First-principles data

tetragonal LaY$_{14}$Zr in P4/mmm, No. 123, neutral Zr self-interstitial, 32-atom cell, from the pure elements
functional: DFT-LDA
remark: doubtful: it includes the strain energy of another functional's geometry
defect formation energy: 1.45 eV

hexagonal Y$_{6}$Ga$_{2}$Al in P$\bar{6}$2m, No. 189, neutral Y monovacancy (12-fold site), 27-atom cell, from the pure elements
functional: DFT (PBEsol)
defect formation energy: 1.24 eV

KScSeTe in R3m, neutral Sc-on-K antisite, 28-atom cell, from the pure elements
functional: hybrid DFT (HSE06)
remark: doubtful: it includes the strain energy of another functional's geometry
defect formation energy: 2.05 eV

cubic NbCr in Pm$\bar{3}$m, No. 221, neutral Cr monovacancy, 32-atom cell, Cr-rich
functional: hybrid DFT (HSE06)
remark: doubtful: it includes the strain energy of another functional's geometry
defect formation energy: 1.20 eV

monoclinic NbCo$_{2}$Te$_{3}$ in P2$_{1}$/m, No. 11, neutral Te monovacancy (next to 3 Co and 2 Nb), 24-atom cell, from the pure elements
functional: r2SCAN+rVV10
defect formation energy: 2.67 eV

Cr2Co in I4/mmm, neutral Cr vacancy, 27-atom cell, Co-rich
functional: DFT (r2SCAN)
defect formation energy: 3.00 eV

monoclinic Hf$_{5}$Ga$_{2}$C$_{3}$ in C2/m, No. 12, neutral Ga monovacancy, 30-atom cell, from the pure elements
functional: hybrid DFT (HSE06)
remark: doubtful: it includes the strain energy of another functional's geometry
defect formation energy: 3.07 eV

triclinic Ge$_{6}$SSe$_{4}$Te in P1, No. 1, neutral Ge monovacancy (site 4 of 6), 24-atom cell, from the pure elements
functional: hybrid DFT (HSE06)
remark: doubtful: it includes the strain energy of another functional's geometry
defect formation energy: 0.17 eV

Zr4PdAg in P4/mmm, neutral Zr vacancy (13-fold site), 24-atom cell, from the pure elements
functional: optB88-vdW
remark: doubtful: it includes the strain energy of another functional's geometry
defect formation energy: 2.79 eV

V3GaN in Cmcm, neutral V vacancy (site 1 of 2), 30-atom cell, from the pure elements
functional: PET-OMAD-S (machine-learned potential)
defect formation energy: 2.18 eV

monoclinic In$_{3}$Ga$_{3}$P$_{2}$Sb$_{4}$ in Cm, No. 8, neutral Sb-on-Ga antisite (next to 2 P and 2 Sb), 36-atom cell, from the pure elements
functional: vdW-DF2
remark: doubtful: it includes the strain energy of another functional's geometry
defect formation energy: 1.42 eV

orthorhombic ordered CdSe$_{0.5}$Te$_{0.5}$ in Pmm2, No. 25, neutral Te monovacancy (site 1 of 3), 24-atom cell, from the pure elements
functional: r2SCAN+D3(BJ)
defect formation energy: 2.79 eV